a-Al2O3/β-Ga2O3(-201), O atom (bonded to 3 Ga at 1.82 to 1.98 Å; 4.4 Å from the defect's centre; 5.9 Å into the β-Ga2O3 from the interface) at an O vacancy with added 2 H (charge +4; 2.5 Å into the β-Ga2O3 from the interface) in a stack | r²SCAN ΔSCF on HSE06 geometries (remark: atoms' shifts narrowly missed their lab check; one small model of the interface; the glass has partly ordered; includes a wider rearrangement of the stack; atoms move off their sites; the passivant doesn't stay bonded at the defect) | core-level O 1s binding-energy shift (relative to the same atom without the defect) 0.72 eV
Hf1 O4 Zr1 (space group No. 7), scandium substitutional on hafnium paired with a strontium substitutional on hafnium, polar orthorhombic phase, Hf and Zr in alternate (001) planes, charge -1, atom: O with 1 O at 1.49 Å, 1 Sc at 2.12 Å, 1 Zr at 2.16 Å and 1 Sr at 2.53 Å, 2.1 Å from the defect | PBEsol ΔSCF on r²SCAN geometries (remark: such values missed their lab check; less sure, as charge may have moved towards the hole) | core-level O 1s binding-energy shift (relative to the same site in the perfect crystal) 2.60 eV | core-level O 1s binding-energy shift (relative to the mean over O's sites in the perfect crystal) 2.37 eV
amorphous oxide with a metal composition of In:Ga:Zn = 1:4:1, O atom (neighbours Ga at 1.85 Å (which has 4 O), Ga at 1.98 Å (5 O), In at 2.20 Å (6 O), Zn at 2.24 Å (5 O)), sample 3, generated by quenching, no defect introduced | LAK ΔSCF on r²SCAN geometries (remark: not checked against measurements; a learned potential made the glass) | core-level O 1s binding-energy shift (relative to its element's mean in the defect-free film) 0.47 eV
amorphous In-Ga oxide (In:Ga = 2:1), O atom (of those within 4 Å) whose 1s level changes most at an O vacancy holding one H (charge -1; with two electrons trapped on metals) | LAK ΔSCF on r²SCAN geometries (remark: not checked against measurements; a learned potential made the glass; without the cell's charged background, about 0.2 eV higher per unit of positive charge; most sites may ionize in a larger cell; some sites aren't minima in HSE06; some sites include a lasting rearrangement of the glass; most sites are probably less stable than at charge +1) | core-level O 1s binding-energy shift (relative to its element's mean in the defect-free film, mean over 23 sites) -0.17 eV | core-level O 1s binding-energy shift (relative to its element's mean in the defect-free film, lowest of 23 sites) -1.27 eV | core-level O 1s binding-energy shift (relative to its element's mean in the defect-free film, highest of 23 sites) 0.54 eV | core-level O 1s binding-energy shift (relative to its element's mean in the defect-free film, mean over the 7 sites where it's bonded to 2 In and 1 Ga) -0.26 eV | core-level O 1s binding-energy shift (relative to its element's mean in the defect-free film, mean over the 3 sites where it's bonded to 2 In and 2 Ga) -0.03 eV | core-level O 1s binding-energy shift (relative to its element's mean in the defect-free film, mean over the 5 sites where it's bonded to 3 In and 1 Ga) -0.06 eV
amorphous oxide with a metal composition of In:Ga:Zn = 3:1:1, O atom (neighbours Ga at 1.89 Å (which has 4 O), In at 2.17 Å (6 O), In at 2.20 Å (6 O), In at 2.29 Å (5 O)), sample 6, generated by quenching, no defect introduced | r²SCAN ΔSCF (remark: not checked against measurements; a learned potential made the glass) | core-level O 1s binding-energy shift (relative to its element's mean in the defect-free film) -0.02 eV
orthorhombic Hf0.5Zr0.5O2(100) slab supported on non-crystalline SiO2, O atom (bonded to 1 Si at 1.58 Å and 1 Hf at 2.07 Å with an angle of 97°; 4.7 Å from the defect's centre; 0.5 Å into the amorphous SiO2 from the interface) at an O vacancy (charge 0; 3.0 Å into the orthorhombic Hf0.5Zr0.5O2 from the interface) in a stack | PBEsol ΔSCF on HSE06 geometries (remark: atoms' shifts narrowly missed their lab check; one small model of the interface; the alloy is an ordered stand-in) | core-level O 1s binding-energy shift (relative to the same atom without the defect) 0.00 eV | initial-state part of the O 1s shift (relative to the same atom without the defect) 0.03 eV | final-state (screening) part of the O 1s shift (relative to the same atom without the defect) -0.03 eV
sapphire (Al2O3), lanthanum substitutional on aluminum paired with a silicon substitutional on aluminum, charge +1, atom: O with 1 Si at 1.84 Å, 2 Al at 1.85 to 1.92 Å and 1 La at 2.52 Å, 1.8 Å from the defect | HSE06 ΔSCF on r²SCAN geometries (remark: such values missed their lab check) | core-level O 1s binding-energy shift (relative to the perfect crystal) 0.32 eV
Mg1 O1, boron substitutional on magnesium paired with a scandium substitutional on magnesium, charge 0, atom: O with 1 B at 1.50 Å and 4 Mg at 2.08 to 2.33 Å, 1.5 Å from the defect | r²SCAN ΔSCF (remark: such values missed their lab check) | core-level O 1s binding-energy shift (relative to the perfect crystal) 0.88 eV | initial-state part of the O 1s shift (relative to the perfect crystal) 1.12 eV | final-state (screening) part of the O 1s shift (relative to the perfect crystal) -0.24 eV
amorphous indium-gallium oxide (1:5 In:Ga), O atom (of a hydroxyl; neighbours Ga at 1.93 Å (which has 4 O), Ga at 2.03 Å (5 O), In at 2.46 Å (6 O); H at 0.997 Å; 1.0 Å from the defect) at interstitial H (charge +1; as a hydroxyl; nearest metals Ga at 2.5 Å, In at 2.6 Å, Ga at 2.6 Å, Ga at 2.7 Å and In at 2.8 Å) | LAK ΔSCF on r²SCAN geometries (remark: a learned potential made the glass; without the cell's charged background, about 0.2 eV higher per unit of positive charge) | core-level O 1s binding-energy shift (relative to its element's mean in the defect-free film) 2.01 eV
hexagonal La2O3 with a bare (0001) surface, surface O atom (bonded to 4 La; 1.1 Å below the adsorbate-free surface's top heavy atom) beside reacted SiH2I2 (split into H2ISi (on La and O) and I (on La)), 0.83 nm⁻² coverage | HSE06 ΔSCF on r²SCAN+rVV10 geometries (remark: its lab check passed, but had no case like this; the substrate's O line converged slowly; other products may be lower; a little less sure, as it converged slowly) | core-level O 1s binding-energy shift (relative to the substrate's own line) -0.29 eV
amorphous oxide with a metal composition of In:Ga:Zn = 2:1:1, O atom (neighbours Ga at 1.83 Å (which has 4 O), Zn at 1.94 Å (4 O), In at 2.11 Å (5 O); 3.02 Å from the defect) at an O vacancy (charge +2; the missing O was bonded to 1 In, 2 Ga and 1 Zn; nearest metals Ga at 2.1 Å, Ga at 2.3 Å, In at 2.7 Å, Ga at 3.0 Å and Zn at 3.0 Å) | r²SCAN ΔSCF (remark: not checked against measurements; a learned potential made the glass; includes a lasting rearrangement of the glass; without the cell's charged background, about 0.2 eV higher per unit of positive charge) | core-level O 1s binding-energy shift (relative to its element's mean in the defect-free film) 0.36 eV
amorphous oxide with a metal composition of In:Ga:Zn = 1:2:1, O atom (neighbours Ga at 1.80 Å (which has 4 O), Ga at 1.85 Å (4 O), Zn at 2.11 Å (4 O); 2.68 Å from the defect) at an O vacancy holding one H (charge -1; as H on metal; the missing O was bonded to 2 Ga and 1 Zn; nearest metals Ga at 1.4 Å, Ga at 2.1 Å, Zn at 2.6 Å, Ga at 2.9 Å and Ga at 3.1 Å) | LAK ΔSCF on r²SCAN geometries (remark: not checked against measurements; a learned potential made the glass; it may ionize in a larger cell; metals trap two of the electrons, and in HSE06 such forms are almost never as stable as charge +1; without the cell's charged background, about 0.2 eV higher per unit of positive charge) | core-level O 1s binding-energy shift (relative to its element's mean in the defect-free film) -0.37 eV
amorphous Ta2O5 with a surface OH density of 4.7 nm⁻², O atom (bonded to Mo, and to Ta of the surface) of intact adsorbed MoO2Cl2, 0.79 nm⁻² coverage | HSE06 ΔSCF on r²SCAN+rVV10 geometries (remark: not checked against measurements; one small patch, and a learned potential made the glass; the surface is metastable, as it has a lower form) | core-level O 1s binding-energy shift (relative to O bonded to Mo in gaseous MoO2Cl2) -2.72 eV
amorphous oxide with a metal composition of In:Ga:Zn = 10:1:1, O atom (of a hydroxyl; neighbours In at 2.13 Å (which has 5 O), In at 2.16 Å (6 O); H at 0.986 Å; 0.99 Å from the defect) at interstitial H (charge -1; as a hydroxyl; nearest metals In at 2.4 Å, In at 2.5 Å, In at 2.7 Å, In at 2.9 Å and Ga at 3.2 Å) | LAK ΔSCF on r²SCAN geometries (remark: a learned potential made the glass; it may ionize in a larger cell; metals trap two of the electrons, and in HSE06 such forms are almost never as stable as charge +1; includes a lasting rearrangement of the glass; without the cell's charged background, about 0.2 eV higher per unit of positive charge) | core-level O 1s binding-energy shift (relative to its element's mean in the defect-free film) 1.04 eV
amorphous In-Ga oxide (In:Ga = 3:1), O atom (of a hydroxyl; neighbours Ga at 1.94 Å (which has 4 O), In at 2.29 Å (5 O), In at 2.35 Å (6 O); H at 0.978 Å; 0.98 Å from the defect) at interstitial H (charge +1; as a hydroxyl; nearest metals Ga at 2.4 Å, In at 2.6 Å, In at 2.7 Å, In at 3.4 Å and In at 3.6 Å) | HSE06 ΔSCF on r²SCAN geometries (remark: a learned potential made the glass; without the cell's charged background, about 0.2 eV higher per unit of positive charge) | core-level O 1s binding-energy shift (relative to its element's mean in the defect-free film) 2.85 eV
α-cristobalite-type SiO2(101) with a surface OCH3 concentration of 4.9 × 10¹⁸ m⁻², O atom (in OH; bonded to H, and to C of the surface; accepting an H bond from O, donating an H bond to O) of reacted H2O (split into CH4O (with CH3 from the slab, with no bond to the surface) and H (on O)), 0.61 nm⁻² coverage | PBEsol ΔSCF on r²SCAN+rVV10 geometries (remark: not checked against measurements; other products may be lower) | core-level O 1s binding-energy shift (relative to O bonded to 2 H in gaseous H2O) -2.15 eV
Al2O3/GaN(0001), O atom (bonded to 3 Al at 1.72 to 1.91 Å; 4.0 Å from the defect's centre; 3.4 Å into the amorphous Al2O3 from the interface at the N face (000-1) of GaN) at interstitial H (charge -1; 5.2 Å into the amorphous Al2O3 from the interface at the Ga face (0001) of GaN) in a stack | HSE06 ΔSCF (remark: atoms' shifts narrowly missed their lab check; one small model of the interface; the glass has partly ordered; atoms move off their sites) | core-level O 1s binding-energy shift (relative to the same atom without the defect) -1.32 eV
bare In0.5Ga0.5As(110), O atom (bonded to Mo, and to Ga of the surface) of intact adsorbed MoO2Cl2, coverage 0.69 per nm² | PBEsol ΔSCF on r²SCAN+rVV10 geometries (remark: not checked against measurements; the alloy is an ordered stand-in; less sure, as electrons probably drifted into a level that the hole pulls down) | core-level O 1s binding-energy shift (relative to O bonded to Mo in gaseous MoO2Cl2) -2.53 eV
pristine Cu(111), O atom (bonded to C and Si, and to Cu of the surface; one of 2 alike) of intact adsorbed Si(nPr)(OMe)3, 0.67 nm⁻² coverage | RPBE ΔSCF on r²SCAN+rVV10 geometries (remark: not checked against measurements) | core-level O 1s binding-energy shift (relative to O bonded to C and Si in gaseous Si(nPr)(OMe)3, after adding the adsorbate-free surface's work function) -0.34 eV
β-Ga2O3, zirconium substitutional on gallium paired with a vacancy on the gallium sublattice, charge -2, on the Ga site with 4 O at 1.84 to 1.87 Å, atom: O with 3 Ga at 1.89 to 1.94 Å, 2.0 Å from the defect | r²SCAN ΔSCF (remark: such values missed their lab check) | core-level O 1s binding-energy shift (relative to the same site in the perfect crystal) -1.88 eV | core-level O 1s binding-energy shift (relative to the mean over O's sites in the perfect crystal) -1.78 eV | initial-state part of the O 1s shift (relative to the same site in the perfect crystal) -1.95 eV | final-state (screening) part of the O 1s shift (relative to the same site in the perfect crystal) 0.07 eV
non-crystalline ZrO2 layer over a non-crystalline Al2O3 underlayer, O atom (bonded to 1 Al at 1.86 Å and 2 Zr at 2.09 to 2.14 Å; 0.3 Å from the defect's centre; 0.1 Å into the amorphous ZrO2 from the interface) at an O vacancy (charge +2; 0.1 Å into the amorphous Al2O3 from the interface) in a stack | HSE06 ΔSCF (remark: atoms' shifts narrowly missed their lab check; one small model of the interface; includes a wider rearrangement of the stack; atoms move off their sites; the defect has rebonded away from its first site) | core-level O 1s binding-energy shift (relative to the same atom without the defect) 1.58 eV
metal-insulator-metal stack (amorphous HfO2, Ti3AlC(001) electrodes), O atom (bonded to 1 Ti at 1.98 Å and 2 Hf at 2.02 to 2.06 Å; 4.1 Å from the defect's centre; 2.0 Å into the amorphous HfO2 from the electrode's outer plane) at O on C's site (2.0 Å into the electrode from the electrode's outer plane) in a stack | r²SCAN ΔSCF (remark: atoms' shifts narrowly missed their lab check; one small model of the interface; the stack's own moments are left out) | core-level O 1s binding-energy shift (relative to the same atom without the defect) 0.07 eV
non-crystalline HfO2 layer over a non-crystalline InGaZn4O7 underlayer, O atom (bonded to 2 Zn at 1.97 to 2.04 Å and 1 In at 2.05 Å; 2.8 Å from the defect's centre; 5.5 Å into the amorphous InGaZn4O7 from the interface) at an O vacancy (charge +2; 5.5 Å into the amorphous InGaZn4O7 from the interface) in a stack | r²SCAN ΔSCF on HSE06 geometries (remark: atoms' shifts narrowly missed their lab check; one small model of the interface; includes a wider rearrangement of the stack) | core-level O 1s binding-energy shift (relative to the same atom without the defect) 0.49 eV
bare C54-phase TiSi2(001), O atom (bonded to C and Si, and to Ti of the surface) of intact adsorbed SiMe3(OMe), 0.64 nm⁻² coverage | RPBE ΔSCF on r²SCAN+rVV10 geometries (remark: not checked against measurements; the thin slab distorts; the surface is metastable, as it has a lower form; at best metastable, as a reacted form is lower; a bond of the surface opens) | core-level O 1s binding-energy shift (relative to O bonded to C and Si in gaseous SiMe3(OMe), after adding the adsorbate-free surface's work function) -0.30 eV
orthorhombic Hf0.5Zr0.5O2(100) on amorphous Al2O3, O atom (bonded to 3 Al at 1.77 to 1.85 Å; 2.7 Å from the defect's centre; 2.4 Å into the amorphous Al2O3 from the interface) at an O vacancy (charge -1; spin moment 1 μB; at the interface) in a stack | PBEsol ΔSCF on HSE06 geometries (remark: atoms' shifts narrowly missed their lab check; one small model of the interface; the alloy is an ordered stand-in; the mean of any spin-split line; includes this model's interface dipole) | core-level O 1s binding-energy shift (relative to the mean line inside the orthorhombic Hf0.5Zr0.5O2 without the defect) 0.19 eV
amorphous InGaZnO4, hydroxyl's O at interstitial H (charge +1) | HSE06 ΔSCF on r²SCAN geometries (remark: a learned potential made the glass; without the cell's charged background, about 0.2 eV higher per unit of positive charge; some sites aren't minima in HSE06; some sites include a lasting rearrangement of the glass) | core-level O 1s binding-energy shift (relative to its element's mean in the defect-free film, mean over the 12 sites where it's bonded to 1 In and 2 Zn) 1.41 eV
bare Co(0001), O atom (bonded to H, and to 3 Co of the surface) of intact adsorbed OH, coverage 1.19 per nm² | PBEsol ΔSCF on r²SCAN+rVV10 geometries (remark: not checked against measurements) | core-level O 1s binding-energy shift (relative to O bonded to 2 H in gaseous H2O, after adding the adsorbate-free surface's work function) -2.98 eV
amorphous indium-gallium oxide (1:1 In:Ga), O atom (neighbours Ga at 1.82 Å (which has 4 O), Ga at 2.08 Å (4 O), In at 2.15 Å (6 O), In at 2.27 Å (6 O); 2.36 Å from the defect) at an O vacancy (charge 0; the missing O was bonded to 1 In and 2 Ga; nearest metals In at 1.5 Å, Ga at 1.8 Å, Ga at 2.5 Å, Ga at 3.0 Å and Ga at 3.6 Å) | HSE06 ΔSCF on r²SCAN geometries (remark: not checked against measurements; a learned potential made the glass) | core-level O 1s binding-energy shift (relative to its element's mean in the defect-free film) 0.44 eV
non-crystalline HfO2 layer over a non-crystalline In3GaZn2O8 underlayer, O atom (bonded to 1 H at 0.98 Å and 2 Hf at 2.22 to 2.32 Å; bonded to the added H; 5.7 Å into the amorphous HfO2 from the interface) at interstitial H (charge +1; 5.6 Å into the amorphous HfO2 from the interface) in a stack | r²SCAN ΔSCF on HSE06 geometries (remark: atoms' shifts narrowly missed their lab check; one small model of the interface) | core-level O 1s binding-energy shift (relative to the mean line inside the amorphous HfO2 without the defect) 1.75 eV
zircon (ZrSiO4), vacancy on the silicon sublattice paired with a hydrogen interstitial, charge -3, atom: O with 1 H at 0.98 Å and 2 Zr at 2.05 to 2.18 Å, 1.0 Å from the defect | r²SCAN ΔSCF (remark: such values missed their lab check) | core-level O 1s binding-energy shift (relative to the perfect crystal) -1.06 eV | initial-state part of the O 1s shift (relative to the perfect crystal) -1.13 eV | final-state (screening) part of the O 1s shift (relative to the perfect crystal) 0.07 eV
amorphous gallium-zinc oxide (1:2 Ga:Zn), O atom (of a hydroxyl; neighbours Zn at 1.88 Å (which has 4 O), Zn at 1.90 Å (3 O); H at 0.973 Å; 0.97 Å from the defect) at interstitial H (charge -1; as a hydroxyl; nearest metals Zn at 2.4 Å, Zn at 2.4 Å, Ga at 2.5 Å, Zn at 2.9 Å and Zn at 3.1 Å) | HSE06 ΔSCF on r²SCAN geometries (remark: a learned potential made the glass; metals trap two of the electrons, and in HSE06 such forms are almost never as stable as charge +1; includes a lasting rearrangement of the glass; without the cell's charged background, about 0.2 eV higher per unit of positive charge) | core-level O 1s binding-energy shift (relative to its element's mean in the defect-free film) 0.64 eV
a-HfO2 and a-SiO2 between two TiN(001) electrodes (+1.7 O/nm²), O atom (bonded to 3 Hf at 1.95 to 2.21 Å; 3.3 Å from the defect's centre; 4.3 Å into the amorphous HfO2 from the electrode's outer plane) at Cl on O's site (2.4 Å into the amorphous HfO2 from the electrode's outer plane) in a stack | LAK ΔSCF on r²SCAN geometries (remark: atoms' shifts narrowly missed their lab check; one small model of the interface; the stack has a lower, rebuilt form; includes a wider rearrangement of the stack; the shift's zero is unsure by a few tenths of an eV) | core-level O 1s binding-energy shift (relative to the mean line 3 to 5.5 Å from the metal in the amorphous HfO2 without the defect) 0.75 eV